crystal, symmetry, functional, volume [Å³ per atom]
Mn6Be7, R-3m, r²SCAN, 10.0